Formula	Space group	Case	Theory	Result
CrB-type tantalum monoboride	-	partner: GaN(10-10)	r2SCAN+rVV10	r2SCAN+rVV10 work of adhesion to GaN(101̄0) 3.47 J m-2
rhombohedral Y₃N₂	No. 166	-	r2SCAN+rVV10	r2SCAN+rVV10 work of adhesion to GaN(101̄0) 3.02 J m-2; interfacial energy with GaN(101̄0) (r2SCAN+rVV10) 0.24 J m-2; wetting ratio with the (101̄0) surface of GaN calculated using r2SCAN with rVV10 nonlocal correlation 1.29
orthorhombic NbMo₂BC	No. 63	partner: GaN(10-10)	r2SCAN+rVV10	r2SCAN+rVV10 work of adhesion to GaN(101̄0) 3.31 J m-2
Ca4Sn3Ge	Pmm2	partner: GaN(10-10), face: (0 0 1)	r2SCAN+rVV10	r2SCAN+rVV10 work of adhesion to GaN(101̄0) 1.28 J m-2; wetting ratio with the (101̄0) surface of GaN calculated using r2SCAN with rVV10 nonlocal correlation 1.16